Calculated properties

Task: estimate the r2SCAN result for a molybdenum-on-iridium substitution (Mo_Ir) in iridium silicide (IrSi) (space group Pnma).
Answer: partial charge on molybdenum from Bader analysis 0.62 e, atomic magnetic moment of molybdenum 0.66 μB, relaxation volume 2.5 Å^3, d_min(Mo-Si) 2.50 Å and d_min(Mo-Ir) 2.75 Å

Task: estimate the PBEsol ΔSCF on r2SCAN+rVV10 geometries result for an O atom (in ClMoO2; bonded to Mo, and to Ag of the surface) of the adsorbed product of the step MoO2Cl2 → MoO2Cl* + Cl* on Ag(111) (clean surface) (surface coverage 0.87 nm⁻²) (remark: not checked against measurements; the product may have lower forms).
Answer: O 1s binding energy shift relative to O bonded to Mo in gas-phase MoO2Cl2 (work function of the adsorbate-free surface added) -3.71 eV

Task: estimate the r2SCAN result for N on O's site in a stack of amorphous HfO2 and amorphous SiO2 between TiN(001) electrodes with 1.7 more O per nm² (7.2 Å from the electrode's outer plane at interface 1 (with the amorphous HfO2), in the amorphous HfO2, at a site bonded to 3 Hf, 8.6×10¹³ per cm²) (remark: one site in one model; the charge is unsure).
Answer: q at EF of the electrode -1 e

Q: What does PBEsol give for the band of the O-H stretch of OH bonded to Si (2 modes per cell) at the reacting site after the step O-SiMe3* + WF6 → O-WF5* + SiMe3F (earlier: SiMe3(NMe2) binds at O-H and loses NMe2 as HNMe2) on hydroxylated α-cristobalite SiO2(101) (single silanols, 4.9 OH/nm²) (cell covering 1.6 square nanometres) (remark: not checked against measurements; the product may have lower forms; rough, from few k-points)?
A: The IR band intensity per simulation cell (sum over both field directions parallel to the surface) is 170 km/mol.

Task: estimate the r2SCAN result for an O atom (bonded to 1 Ga and 2 Zn; 2.96 Å from the defect) at interstitial H (charge -1; as a hydroxyl; nearest metals Ga at 2.4 Å, Zn at 2.5 Å, Ga at 2.7 Å, Zn at 2.8 Å and Ga at 2.9 Å) in a-Ga-Zn-O (cation ratio Ga:Zn = 2:1) (remark: such values missed their lab check; a learned potential made the glass; metals trap two of the electrons; includes a lasting rearrangement of the glass).
Answer: C_Q(¹⁷O) 5.49 MHz and η (EFG) 0.16

Task: estimate the r2SCAN+rVV10 result for a free-standing (010) film of 6 cation layers cut from polar orthorhombic (Pca21) ZrO2 (polar axis c, 2×1 cell, bare, doped with 2 Y for Zr and 1 O vacancy per 54 Å² cell, dopants in the second cation layer) (remark: not checked against measurements; the doped film is only metastable; the k-mesh can miss a band edge).
Answer: dopant-side surface ionization potential 7.99 eV, VBM depth below the far-side vacuum level 7.67 eV, electron affinity (EA) at the face closest to the dopants 4.30 eV, electron affinity χ on the far side of the film 3.99 eV and calculated bandgap energy (counting any surface states) 3.68 eV

Task: estimate the LC-ωPBE-D3(BJ)/SMD//B3LYP-D4 result for HF2⁻ cleavage of Si-C in SiF3-C6H5(aq), a cluster model of a low-κ film as made or after plasma (3 additional explicit water molecules, 1 M etchant, associative mechanism) (remark: this method missed its lab check; the change with temperature is unreliable).
Answer: decadic logarithm of the Eyring–Polanyi rate per bond in s⁻¹ at 80 °C with etchant at 1 mol dm⁻³ -1.3

Q: What does r2SCAN+rVV10 give for orthorhombic Pca2₁ Hf0.5Zr0.5O2 (coherent with the (011) plane of the polar phase at -2% biaxial strain, in its own most stable orientation, one SQS supercell (Hf16Zr16O64))?
A: The V per cation is 32.79 Å^3 and the average in-plane stress (positive = tensile, negative = compressive) is -7.9 GPa.

Task: estimate the HSE06 on r2SCAN+rVV10 geometries result for polar orthorhombic (Pca21) Hf0.5Zr0.5O2 with Sr on 3.12% of the cation sites and compensating vacancies on 1.56% of the O sites ((001) layer under equibiaxial strain of -1%, one Zr16Hf15SrO63 special quasi-random cell, domain-wall-free switching through Pbcm with oxygen displaced across the cation layers).
Answer: calculated bandgap energy (at the transition state) 4.99 eV

Q: What does LC-ωPBE-D3(BJ)/SMD//B3LYP-D4 with no outer waters and a literature proton hydration energy give for the aqueous-phase conversion of [Hg(C2H3O2)(H2O)3]⁺ to [Hg(C2H3O2)(OH)(H2O)2] with release of H⁺ (ligand, in any protonation state: acetate) (remark: the same calculation in ωB97M-V/SMD missed its lab check; the method's mean absolute error on like measurements is 4.1 log units)?
A: The pKa (25 °C) is -0.1.

Q: What does ωB97X-D3(BJ) give for the gas-phase protolysis Ni(CH2CHCH2)Cp + HBr → NiCpBr + CH3CHCH2?
A: The molar activation entropy from infinitely separated reactants along the singlet reaction path at 1 bar and 298 K is -145.1 J/(mol K) and the ZPVE term in the enthalpy barrier for the singlet channel with respect to infinitely separated reactants is 4.2 kJ mol⁻¹.

Q: What does r2SCAN ΔSCF on HSE06 geometries give for a Si atom (bonded to 3 O at 1.68 to 1.71 Å and 1 Hf at 2.86 Å; 1.3 Å from the defect's centre; 0.6 Å into the amorphous SiO2 from the interface) at an O vacancy (charge -1; spin moment 1 μB; 0.6 Å into the amorphous SiO2 from the interface) in a stack of monoclinic HfO2(001) on amorphous SiO2 (remark: atoms' shifts narrowly missed their lab check; one small model of the interface; the mean of any spin-split line; the frozen core made Si's shifts 12% too large in test molecules)?
A: The Si 2p core-level shift with respect to the mean binding energy in the interior of a-SiO2 without the defect is -2.69 eV.

Q: What does G0W0@ωB97X-D3(BJ)//ωB97X-D3(BJ) give for gaseous CoCl2(py) (name: dichloro(pyridine)cobalt) (remark: not checked against measurements)?
A: The binding energy of occupied level 19, counted from the highest, with levels of like energy grouped is 12.9 eV, the binding energy of occupied level 20, counted from the highest, with levels of like energy grouped is 13.4 eV, the binding energy of occupied level 21, counted from the highest, with levels of like energy grouped is 13.9 eV, the binding energy of occupied level 22, counted from the highest, with levels of like energy grouped is 14.1 eV, the binding energy of occupied level 23, counted from the highest, with levels of like energy grouped is 14.1 eV and the binding energy of occupied level 24, counted from the highest, with levels of like energy grouped is 14.5 eV.

Task: estimate the RPBE ΔSCF on r2SCAN+rVV10 geometries result for an N atom (in C2H6N; bonded to 2 C, and to 2 Cu of the surface) of reacted Sn(NMe2)4 (split into C6H18N3Sn (on Cu) and C2H6N (on Cu)) on Cu(111) (clean surface) (surface coverage 0.67 nm⁻²) (remark: not checked against measurements; other products may be lower).
Answer: N 1s BE shift vs. N bonded to 2 C and Sn in Sn(NMe2)4(g) (WF of adsorbate-free surface added) -1.01 eV

Q: What does ωB97M-V/C-PCM//B3LYP-D4 give for the aqueous cleavage of the Si-O bond of SiH(CH3)2-OSiH3 (a cluster model of a silylated oxide or low-k film) by H3PO4 (3 further explicit waters, etchant at 1 mol/L, direct path with no adduct) (remark: this method missed its lab check)?
A: The free energy of the pre-reaction complex with respect to the isolated reactants at 25 °C is 31.0 kJ mol⁻¹, the ΔG‡ relative to separated reactants (Si-O forming, Si-O breaking, 2 H transfers, 25 °C) is 94.7 kJ mol⁻¹ and the G_rel of the product complex (25 °C, reference: infinitely separated reactants) is 20.8 kJ mol⁻¹.

Q: What does r2SCAN+rVV10//rev-vdW-DF2 give for the reaction Si2H6* → 2 SiH3* on Si-terminated CoSi2(111) precovered with 3.4 acac per nm² (1.49 nm² cell, acac: acetylacetonate) (remark: the same calculation in rev-vdW-DF2 missed its lab check on clean surfaces' barriers; the layer has a lower arrangement that the search missed; the barrier may be too high, as the path starts above the reactants' lowest state; the surface itself rearranges; the layer rearranges into a higher form than its reference, and a lower one may exist; the barrier may be too low, as DFT didn't follow the whole path)?
A: The activation energy from the adsorbed reactant is 1.83 eV and the transition-state level on the energy profile, with the gas-phase reactant as zero is 1.56 eV.

Q: What does r2SCAN give for one impact of a neutral 15 eV Ar atom on bare Si0.5Ge0.5(100), with buckled dimers (p(2×2)) (incident along the normal, aimed at a point 0.1 Å from the highest atom, which is Ge, on a line that passes 0.09 Å from Ge at the top and 1.84 Å from Ge 1.7 Å below the top, slab at 0 K) (remark: not checked against measurements; the slab is thin for this impact; not converged with the k-mesh; one trajectory, not a mean)?
A: The permanent energy change of the relaxed substrate and any sputtered or scattered species at rest, referenced to the unbombarded substrate and free projectile is 3.93 eV.

Q: What does LAK with a full core hole on r2SCAN geometries give for an O atom (neighbours Ga at 1.90 Å (which has 5 O), In at 2.13 Å (5 O), In at 2.14 Å (6 O), In at 2.38 Å (7 O)) in a-In-Ga-O (cation ratio In:Ga = 1:1) (defect-free, melt-quenched sample 8, broadened by 1 eV, energy scale aligned to the experimental peak of ZnO) (remark: such values missed their lab check; a learned potential made the glass)?
A: The O K-edge absorption threshold (taken at a cross-section of 0.25 Mb) is 531.90 eV, the center of gravity of the O K-edge absorption from 528 to 548 eV is 538.53 eV, the X-ray absorption peak energy Ep (O K edge, 1st of 2 peaks) is 533.9 eV and the photon energy of O K-edge absorption peak 2 of 2 is 538.2 eV.

Q: What does RPBE on rescaled r2SCAN geometries give for interstitial helium (He_i) in titanium carbide (TiC) (space group Fm-3m) (He displaces one C atom and takes its lattice site, in equilibrium with He at 1 bar, neglecting compound formation) (remark: not checked against measurements)?
A: The log10 of the helium solubility (atoms per host atom) at 100 °C is -67.1, the log10 of the helium solubility (atoms per host atom) at 400 °C is -39.3 and the log10 of the helium solubility (atoms per host atom) at 800 °C is -26.4.

Task: estimate the r2SCAN on r2SCAN+rVV10 geometries result for the reaction Si-O + H2 → Si-H + H-O of one molecule with one Si-O bond in Si44O66 model of amorphous SiOₓ with x = 1.5 (single typical bond, r = 1.62 Å, nearest neighbors 3 O + 1 Si for the attacked Si and 2 Si for the leaving O, θ(Si–O–Si) = 148°) (remark: the same calculation in r2SCAN+rVV10 missed its lab check on reaction energies; the glass is a bond-switching model).
Answer: ΔEr with respect to the isolated gas molecule and the empty glass host (exothermic if < 0) 1.89 eV

Q: What does LDA give for perovskite SrTiO3 with 1 Na for Sr and 1 Nb for Ti in 8 formula units (one quasi-random cell, stress-free, space group Cm, pseudocubic axes a ≤ b ≤ c) (remark: not checked against measurements; omits the quantum motion that keeps real SrTiO3 non-polar; includes local shifts around the defects)?
A: The average polar displacement of Ti along a is 0.045 Å, the average polar displacement of Ti along b is 0.046 Å and the site-averaged Ti polar displacement δc is 0.046 Å.

Q: What does r2SCAN+rVV10 give for a bilayer of PtSSe (Se-Pt-S from the bottom) on H-MoTe2 in AbA CaB stacking (stacking sequence read from the bottom up, capital letters denote anions, lattice-matched by strain) (remark: not checked against measurements)?
A: The Ev(K) vs. top-surface vacuum level is -5.914 eV, the VBM weight on layer 1 from the bottom is 99 %, the VBM weight on layer 2 from the bottom is 1 %, the EC − E_vac,top at 0.73 of the Γ→K path is -4.953 eV, the contribution of layer 1 from the bottom to the conduction band minimum is 8 % and the contribution of layer 2 from the bottom to the conduction band minimum is 92 %.

Q: What does r2SCAN ΔSCF give for a vacancy–arsenic defect pair (V_Te–As_Te) in cadmium telluride (CdTe) (charge +1, atom: As with 4 Cd at 2.54 to 2.61 Å, part of the defect) (remark: such values missed their lab check)?
A: The As 3d core-level binding energy shift relative to substitutional As on the Te site in charge state -1 is 0.60 eV, the As 3d initial-state CLS vs. As_Te (q = -1) is 0.58 eV and the final-state screening term in ΔEB(As 3d) relative to As_Te(q = -1) is 0.02 eV.

Q: What does RPBE//r2SCAN+rVV10 give for the ligand transfer Cl* + Al(CH3)3 → CH3* + AlCl(CH3)2, which hands CH3 to a top Hf atom (originally bonded to 4 O and 3 Cl) on chlorine-terminated m-HfO2(-111) with a Cl surface density of 9.2 nm⁻² (simulation cell with a 1.31 nm² cross-section parallel to the surface) (remark: r2SCAN+rVV10 missed its lab check on barriers; a far lower form of the product probably exists; a lower path may exist; includes the strain of a crowded layer)?
A: The backward barrier from the adsorbed product state is 1.09 eV.